{"compound": "Si-Ce co-doped m-ZrO2 (P21/c), 3.12 cat% Si and 3.12 cat% Ce", "system": "unstressed, disorder represented by a single Zr30SiCeO64 quasirandom cell", "method": "r²SCAN", "remark": "not checked against measurements", "direction-averaged optical permittivity": 4.84}
{"compound": "tetragonal P42/nmc ZrO2 with Al substituting 3.12% of the cation sites and H substituting 1.56% of the anion sites", "system": "unstressed, disorder represented by a single Zr31AlO63H quasirandom cell", "method": "r²SCAN", "remark": "not checked against measurements", "direction-averaged optical permittivity": 5.04}
{"compound": "tetragonal HfO2 (P42/nmc) doped with carbon on 3.12% of the anion sites, charge-balanced by oxygen vacancies on 3.12% of the O sites", "system": "unstrained Hf32C2O60 supercell", "method": "LDA", "remark": "not checked against measurements; the tetragonal cell is distorted, and is tetragonal only on average", "direction-averaged optical permittivity": 5.47}
{"compound": "polar orthorhombic (Pca21) ZrO2 with Zn on 6.25% of the cation sites and W on 6.25% of the cation sites", "system": "stress-free, one quasi-random Zr28Zn2W2O64 cell", "method": "HSE06", "remark": "not checked against measurements", "direction-averaged optical permittivity": 4.71}
{"compound": "Mg-doped m-Hf0.75Zr0.25O2 (P21/c), 6.25 cat% Mg, with 3.12% compensating O vacancies", "system": "unstressed, disorder represented by a single Hf23Zr7Mg2O62 quasirandom cell", "method": "r2SCAN+rVV10", "remark": "not checked against measurements", "direction-averaged optical permittivity": 4.51}
{"compound": "ZrO2:Pr (Pca2₁, 12.5% cation-site substitution, 3.12% of O sites vacant for charge balance)", "system": "unstressed, disorder represented by a single Zr28Pr4O62 quasirandom cell", "method": "r2SCAN+rVV10", "remark": "not checked against measurements; the polar phase is strongly distorted", "direction-averaged optical permittivity": 4.93}
{"compound": "t-ZrO2:Al (P42/nmc) with 12.5% Al on the cation sublattice and 3.12% charge-compensating V_O on the O sublattice", "system": "epitaxially strained to the (001) plane of the polar phase at -2% biaxial strain, in its own lowest-energy orientation, single Zr28Al4O62 SQS", "method": "r2SCAN+rVV10", "remark": "not checked against measurements; the tetragonal cell is distorted, and is tetragonal only on average", "direction-averaged optical permittivity": 4.84}
{"compound": "Y-Mo co-doped m-HfO2 (P21/c), 6.25 cat% Y and 3.12 cat% Mo", "system": "unstressed, disorder represented by a single Hf29Y2MoO64 quasirandom cell", "method": "PBEsol", "remark": "not checked against measurements", "direction-averaged optical permittivity": 5.08}
{"compound": "tetragonal (P42/nmc) Hf0.75Zr0.25O2 with Ca on 6.25% of the cation sites and compensating vacancies on 3.12% of the O sites", "system": "stress-free, one quasi-random Hf23Zr7Ca2O62 cell", "method": "r2SCAN+rVV10", "remark": "not checked against measurements; the tetragonal cell is distorted, and is tetragonal only on average", "direction-averaged optical permittivity": 4.71}
{"compound": "polar orthorhombic Hf0.5Zr0.5O2 whose cation sites are 6.25% Gd and 3.12% Si, with 1.56% of the O sites vacant to compensate", "system": "unstressed, disorder represented by a single Zr15Hf14Gd2SiO63 quasirandom cell", "method": "r2SCAN+rVV10", "remark": "not checked against measurements", "direction-averaged optical permittivity": 4.79}
{"compound": "polar orthorhombic (Pca21) HfO2 with Se on 3.12% of the anion sites", "system": "unstrained Hf32O62Se2 supercell", "method": "HSE06", "remark": "not checked against measurements", "direction-averaged optical permittivity": 4.67}
{"compound": "tetragonal (P42/nmc) ZrO2 co-doped with 3.12 at.% Ga and 3.12 at.% V (cation basis)", "system": "unstressed, disorder represented by a single Zr30GaVO64 quasirandom cell", "method": "LDA", "remark": "not checked against measurements", "direction-averaged optical permittivity": 5.63}
{"compound": "cation-codoped polar orthorhombic HfO2 containing Sr (3.12% of cation sites) and W (3.12% of cation sites)", "system": "unstressed, disorder represented by a single Hf30SrWO64 quasirandom cell", "method": "r²SCAN", "remark": "not checked against measurements", "direction-averaged optical permittivity": 4.75}
{"compound": "cation-codoped polar orthorhombic ZrO2 containing Ge (6.25% of cation sites) and Sn (6.25% of cation sites)", "system": "unstressed, disorder represented by a single Zr28Ge2Sn2O64 quasirandom cell", "method": "HSE06", "remark": "not checked against measurements; the polar phase is strongly distorted", "direction-averaged optical permittivity": 4.56}
{"compound": "tetragonal (P42/nmc) Hf0.5Zr0.5O2 with Ho on 18.8% of the cation sites and compensating vacancies on 4.69% of the O sites", "system": "stress-free, one quasi-random Hf13Zr13Ho6O61 cell", "method": "r²SCAN", "remark": "not checked against measurements; the tetragonal cell is distorted, and is tetragonal only on average; nearer to cubic than to tetragonal", "direction-averaged optical permittivity": 4.72}
{"compound": "ZrO2:Ho (Pca2₁, 12.5% cation-site substitution, 3.12% of O sites vacant for charge balance)", "system": "unstressed, disorder represented by a single Zr28Ho4O62 quasirandom cell", "method": "PBEsol", "remark": "not checked against measurements; a more distorted form of the stress-free polar phase is lower", "direction-averaged optical permittivity": 5.30}